cubic Y2O3 (Ia-3), interstitial Al, in the lowest form on its migration path by GGA-PBEsol (remark: a rival form or path lies close; not checked against measurements) → minimum principal component of the elastic dipole tensor, charge state +1, Fermi level at the valence band maximum (positive for expansion) 4.4 eV, intermediate principal value of the elastic dipole tensor (positive = expansive) for charge state +1, Fermi level at the VBM 4.4 eV, P_max(q = +1, EF = E_VBM), largest eigenvalue of the elastic dipole tensor (positive = expansion) 17.0 eV
α-quartz O₂Si, Al dopant on a Si site paired with an As dopant on a Si site, ground-state configuration in each charge state by HSEsol (remark: the pair may not be bound; not checked against measurements) → minimum principal component of the elastic dipole tensor, charge state -2, Fermi level at the valence band maximum (positive for expansion) -1.6 eV, intermediate principal value of the elastic dipole tensor (positive = expansive) for charge state -2, Fermi level at the VBM 2.9 eV, P_max(q = -2, EF = E_VBM), largest eigenvalue of the elastic dipole tensor (positive = expansion) 14.3 eV
rock-salt CTa, Ni dopant on a Ta site paired with the Ta vacancy, in the lowest-energy configuration along its migration path by GGA-PBEsol (remark: a rival form or path lies close; not checked against measurements) → lowest eigenvalue of the elastic dipole tensor (positive for lattice expansion) -12.1 eV, second-largest principal component of the elastic dipole tensor (positive if the defect expands the lattice) -7.5 eV, highest principal component of the elastic dipole tensor, P_max (positive for expansion of the host) -5.0 eV
hafnon (HfO₄Si), F dopant on an O site paired with a La dopant on a Hf site, ground-state configuration in each charge state by HSE (remark: the supercell may bias an open shell's anisotropy; not checked against measurements) → minimum principal component of the elastic dipole tensor, charge state +1, Fermi level at the valence band maximum (positive for expansion) 21.7 eV, intermediate principal value of the elastic dipole tensor (positive = expansive) for charge state +1, Fermi level at the VBM 27.3 eV, P_max(q = +1, EF = E_VBM), largest eigenvalue of the elastic dipole tensor (positive = expansion) 33.6 eV
4H-SiC (P63mc), vanadium (V, which isn't a vacancy) on Si's site next to interstitial H, in its lowest form at each charge by DD-r2SCAN (remark: not checked against measurements) → minimum principal component of the elastic dipole tensor, charge state +2, Fermi level at the valence band maximum (positive for expansion) 2.7 eV, intermediate principal value of the elastic dipole tensor (positive = expansive) for charge state +2, Fermi level at the VBM 13.2 eV, P_max(q = +2, EF = E_VBM), largest eigenvalue of the elastic dipole tensor (positive = expansion) 13.2 eV
monoclinic O₂Zr, F dopant on an O site paired with a Sr dopant on a Zr site, ground-state configuration in each charge state by r²SCAN (remark: not checked against measurements) → minimum principal component of the elastic dipole tensor, charge state -1, Fermi level at the valence band maximum (positive for expansion) 10.7 eV, intermediate principal value of the elastic dipole tensor (positive = expansive) for charge state -1, Fermi level at the VBM 15.1 eV, P_max(q = -1, EF = E_VBM), largest eigenvalue of the elastic dipole tensor (positive = expansion) 22.3 eV
diamond cubic Si (Fd-3m), Sb on Si's site next to interstitial Si, in its lowest form at each charge by HSE → algebraically smallest eigenvalue of Pij, the elastic dipole tensor, in the 0 charge state (positive if the crystal expands) 5.8 eV, second-largest principal component of the elastic dipole tensor for charge state 0 (positive if the defect expands the lattice) 8.6 eV, maximum eigenvalue of the elastic dipole tensor Pij for q = 0 (positive = expansive) 28.9 eV
TeZn (F4̄3m), Te vacancy paired with a H interstitial, ground-state configuration in each charge state by DD-r2SCAN (remark: not checked against measurements) → minimum principal component of the elastic dipole tensor, charge state +1, Fermi level at the valence band maximum (positive for expansion) -5.7 eV, intermediate principal value of the elastic dipole tensor (positive = expansive) for charge state +1, Fermi level at the VBM 2.4 eV, P_max(q = +1, EF = E_VBM), largest eigenvalue of the elastic dipole tensor (positive = expansion) 2.9 eV
rutile GeO₂ (P4₂/mnm), Pd dopant on a Ge site, ground-state configuration in each charge state by r²SCAN (remark: not checked against measurements) → algebraically smallest eigenvalue of Pij, the elastic dipole tensor, in the 0 charge state (positive if the crystal expands) 4.7 eV, second-largest principal component of the elastic dipole tensor for charge state 0 (positive if the defect expands the lattice) 5.5 eV, maximum eigenvalue of the elastic dipole tensor Pij for q = 0 (positive = expansive) 10.5 eV
ZB AsGa, Mg dopant on a Ga site paired with an O dopant on an As site, ground-state configuration in each charge state by DD-r2SCAN → algebraically smallest eigenvalue of Pij, the elastic dipole tensor, in the 0 charge state (positive if the crystal expands) -9.0 eV, second-largest principal component of the elastic dipole tensor for charge state 0 (positive if the defect expands the lattice) -6.7 eV, maximum eigenvalue of the elastic dipole tensor Pij for q = 0 (positive = expansive) 1.2 eV
fluorite CaF₂, La dopant on a Ca site paired with the F vacancy, ground-state configuration in each charge state by r²SCAN (remark: the supercell may bias an open shell's anisotropy; not checked against measurements) → minimum principal component of the elastic dipole tensor, charge state -1, Fermi level at the valence band maximum (positive for expansion) 10.1 eV, intermediate principal value of the elastic dipole tensor (positive = expansive) for charge state -1, Fermi level at the VBM 10.1 eV, P_max(q = -1, EF = E_VBM), largest eigenvalue of the elastic dipole tensor (positive = expansion) 10.7 eV
monoclinic HfO2 (P21/c), Zr on Hf's site next to interstitial Cu, in its lowest form at each charge by HSE (remark: not checked against measurements) → minimum principal component of the elastic dipole tensor, charge state +1, Fermi level at the valence band maximum (positive for expansion) 4.5 eV, intermediate principal value of the elastic dipole tensor (positive = expansive) for charge state +1, Fermi level at the VBM 8.6 eV, P_max(q = +1, EF = E_VBM), largest eigenvalue of the elastic dipole tensor (positive = expansion) 13.7 eV
wurtzite AlN (P6₃mc), Sc dopant on an Al site paired with a Zr dopant on an Al site, ground-state configuration in each charge state by r²SCAN (remark: not checked against measurements) → minimum principal component of the elastic dipole tensor, charge state -1, Fermi level at the valence band maximum (positive for expansion) 6.8 eV, intermediate principal value of the elastic dipole tensor (positive = expansive) for charge state -1, Fermi level at the VBM 32.7 eV, P_max(q = -1, EF = E_VBM), largest eigenvalue of the elastic dipole tensor (positive = expansion) 32.9 eV
beta-Ga2O3 (C2/m), Be on Ga's site next to Li on Ga's site, in its lowest form at each charge by HSE (remark: the supercell may bias an open shell's anisotropy; not checked against measurements) → minimum principal component of the elastic dipole tensor, charge state -2, Fermi level at the valence band maximum (positive for expansion) -5.7 eV, intermediate principal value of the elastic dipole tensor (positive = expansive) for charge state -2, Fermi level at the VBM -3.4 eV, P_max(q = -2, EF = E_VBM), largest eigenvalue of the elastic dipole tensor (positive = expansion) -0.5 eV
sinoite (N₂OSi₂), B dopant on a Si site paired with the O vacancy, ground-state configuration in each charge state by r²SCAN (remark: not checked against measurements) → minimum principal component of the elastic dipole tensor, charge state -1, Fermi level at the valence band maximum (positive for expansion) -5.1 eV, intermediate principal value of the elastic dipole tensor (positive = expansive) for charge state -1, Fermi level at the VBM -3.5 eV, P_max(q = -1, EF = E_VBM), largest eigenvalue of the elastic dipole tensor (positive = expansion) 3.3 eV
zinc-blende GaP (F4̄3m), In interstitial, in the lowest-energy configuration along its migration path by HSE (remark: a rival form or path lies close; not checked against measurements) → minimum principal component of the elastic dipole tensor, charge state +1, Fermi level at the valence band maximum (positive for expansion) 16.5 eV, intermediate principal value of the elastic dipole tensor (positive = expansive) for charge state +1, Fermi level at the VBM 17.3 eV, P_max(q = +1, EF = E_VBM), largest eigenvalue of the elastic dipole tensor (positive = expansion) 17.3 eV